First-principles data

Q: What does r2SCAN+rVV10//rev-vdW-DF2 give for SiH4 on Br/Mo(321) at an Br precoverage of 7.2 atoms/nm² (1.11 nm² of surface per periodic cell) (remark: the same calculation in rev-vdW-DF2 missed its lab check on clean surfaces; an adsorbed state may be short-lived; it may split as it lands)?
A: The binding energy to the surface (negative if bound) is -0.38 eV.

Q: What does rev-vdW-DF2//r2SCAN+rVV10 give for Pt(MeCp)Me3 adsorbed on bare hexagonal La2O3(0001) (coverage 0.83 per nm², intact) (remark: not checked against measurements)?
A: The ΔE_ads (negative means binding) is -0.63 eV.

Q: What does rev-vdW-DF2 give for SiH3CH3* on (CH3)3CN-precovered Si-terminated t-MoSi2(112) (2.4 (CH3)3CN per nm²) (1.65 nm² of surface per periodic cell) (remark: this method missed its lab check on clean surfaces)?
A: The binding energy to the surface (negative if bound) is -0.30 eV.

Q: What does RPBE//rev-vdW-DF2 give for SiCl4 adsorbed on Ru/Si-terminated CsCl-type RuSi(110) precovered with 6.2 CO per nm² (0.97 nm² of surface per periodic cell) (remark: the same calculation in rev-vdW-DF2 missed its lab check on clean surfaces)?
A: The binding energy to the surface (negative if bound) is 0.61 eV and the ΔΔE_ads vs. clean surface (positive = weaker binding) is 0.21 eV.

Task: estimate the rev-vdW-DF2 result for Ti(CH3CH(CH3)O)4 adsorbed on Si/Ti-terminated Ti5Si3(0001) (remark: this method missed its lab check).
Answer: binding energy to the surface (negative if bound) -3.74 eV and formation energy relative to Ti(s), CH4(g), H2O(g) and H2(g) 0.50 eV

Task: estimate the vdW-DF2 result for OH adsorbed on the clean Au(111) surface (molecular adsorbate, areal density 0.86 nm⁻²) (remark: the same calculation in r2SCAN+rVV10 missed its lab check; the real surface's reconstruction is left out).
Answer: ΔE_ads (negative means binding) -2.20 eV

Q: What does r2SCAN+rVV10//rev-vdW-DF2 give for Al(Me-amd)Cl2 adsorbed on Al/Ru-terminated RuAl(110) (Me-amd: N,N'-dimethylacetamidinate) (remark: the same calculation in rev-vdW-DF2 missed its lab check; the slab's lower magnetic state isn't used)?
A: The binding energy to the surface (negative if bound) is -2.48 eV and the formation energy w.r.t. Al(s) + CH4(g) + NH3(g) + HCl(g) + H2(g) is -1.08 eV.

Task: estimate the RPBE//rev-vdW-DF2 result for HCHO adsorbed on Rh(111) precovered with 1.3 hfac per nm² (1.57 nm² cell, hfac: hexafluoroacetylacetonate) (remark: the same calculation in rev-vdW-DF2 missed its lab check on clean surfaces).
Answer: binding energy to the surface (negative if bound) -0.33 eV

Task: estimate the r2SCAN+rVV10 result for dicobalt hexacarbonyl tert-butylacetylene adsorbed on Ir(111), with a quarter layer of O in fcc hollows (2×2) (molecular adsorbate, areal density 0.98 nm⁻²) (remark: not checked against measurements; at best metastable, as a reacted form is lower in r2SCAN+rVV10).
Answer: ΔE_ads (negative means binding) -1.90 eV

Q: What does rev-vdW-DF2 give for CH3 adsorbed on Al/Ni-terminated NiAl(110) precovered with 3.2 Al(CH3) per nm² (0.94 nm² cell) (remark: this method missed its lab check on clean surfaces)?
A: The binding energy to the surface (negative if bound) is -1.69 eV and the ΔΔE_ads vs. clean surface (positive = weaker binding) is -0.01 eV.

Q: What does RPBE-D3//r2SCAN+rVV10 give for RuO4 adsorbed on low-cristobalite SiO2(101) with a surface F density of 4.9 nm⁻² (molecular adsorbate, areal density 0.61 nm⁻²) (remark: not checked against measurements)?
A: The ΔE_ads (negative means binding) is -0.35 eV.

Task: estimate the r2SCAN+rVV10 result for RuCp2 adsorbed on Ge(110), with one H on each top Ge atom (molecular adsorbate, areal density 0.74 nm⁻²) (remark: not checked against measurements).
Answer: ΔE_ads (negative means binding) -0.41 eV